Calculated properties

- wurtzite GaN [P63mc], Cd on Ga's site next to Mg on Ga's site, charge 0, spin 1, about Cs symmetry, nucleus: N with 2 Ga at 1.92 Å, 1 Mg at 2.06 Å and 1 Cd at 2.21 Å, with the most spin: r²SCAN on HSE06 geometries ¹⁴N nuclear quadrupole coupling constant 3.49 MHz, Voronoi spin population of the atom 0.546 electrons